With SG4, we obtain for Co incorporated on the Cu sublattice (Co_Cu) in tetragonal NiCu2AsS4 (I-42m) (substituted fraction x = 1/8) an electronic density of states near the Fermi level (within about 0.4 eV) of 0.576 states/eV per atom.
With SevenNet-l3i5 (machine-learned potential), we obtain for hexagonal InCaGe (P63/mmc) a C44 of 18.81 GPa and a Poisson's ratio (Hill) of 0.388.